First-principles data

| formula | space group | method | result |
|---|---|---|---|
| Ca2Pd4GaAs3 | P-4m2 | r²SCAN | bare plasma frequency ω_pl 4.39 eV; rms electron group velocity at E_F 5.21 ×10⁵ m/s; λ × ρ_0 13.8 ×10⁻¹⁶ Ω m²; smallest principal plasma frequency 3.71 eV; ω_p,max 4.69 eV; figure of merit ρλ along the optimal transport axis 11.9 ×10⁻¹⁶ Ω m² |
| B4HfNb | P6/mmm, no. 191 | r²SCAN | bare plasma frequency ω_pl 6.94 eV; rms electron group velocity at E_F 8.86 ×10⁵ m/s; λ × ρ_0 9.30 ×10⁻¹⁶ Ω m²; smallest principal plasma frequency 6.62 eV; ω_p,max 7.10 eV; figure of merit ρλ along the optimal transport axis 8.81 ×10⁻¹⁶ Ω m² |
| As2CoNiPd2 | Ibam, no. 72 | r²SCAN | bare plasma frequency ω_pl 3.80 eV; rms electron group velocity at E_F 4.49 ×10⁵ m/s; λ × ρ_0 16.4 ×10⁻¹⁶ Ω m²; smallest principal plasma frequency 2.42 eV; ω_p,max 4.33 eV; figure of merit ρλ along the optimal transport axis 13.1 ×10⁻¹⁶ Ω m² |
| Er3FeSi3 | C2/m, no. 12 | r²SCAN | bare plasma frequency ω_pl 1.27 eV; rms electron group velocity at E_F 1.59 ×10⁵ m/s; λ × ρ_0 53.5 ×10⁻¹⁶ Ω m²; smallest principal plasma frequency 1.05 eV; ω_p,max 1.45 eV; figure of merit ρλ along the optimal transport axis 41.8 ×10⁻¹⁶ Ω m² |
| AlGaSn | F-43m, no. 216 | r²SCAN | bare plasma frequency ω_pl 2.33 eV; rms electron group velocity at E_F 5.89 ×10⁵ m/s; λ × ρ_0 64.8 ×10⁻¹⁶ Ω m² |
| AgInMgPt | F-43m, no. 216 | r²SCAN | bare plasma frequency ω_pl 7.92 eV; rms electron group velocity at E_F 12.3 ×10⁵ m/s; λ × ρ_0 9.66 ×10⁻¹⁶ Ω m² |
| Au2MnZn3 | Cmmm, no. 65 | r²SCAN | bare plasma frequency ω_pl 4.33 eV; rms electron group velocity at E_F 6.19 ×10⁵ m/s; λ × ρ_0 17.4 ×10⁻¹⁶ Ω m²; smallest principal plasma frequency 3.93 eV; ω_p,max 4.92 eV; figure of merit ρλ along the optimal transport axis 14.8 ×10⁻¹⁶ Ω m² |
| Ga16Pd3Sc4 | P4/mmm, no. 123 | r²SCAN | bare plasma frequency ω_pl 3.53 eV; rms electron group velocity at E_F 6.02 ×10⁵ m/s; λ × ρ_0 25.0 ×10⁻¹⁶ Ω m²; smallest principal plasma frequency 2.63 eV; ω_p,max 3.91 eV; figure of merit ρλ along the optimal transport axis 20.7 ×10⁻¹⁶ Ω m² |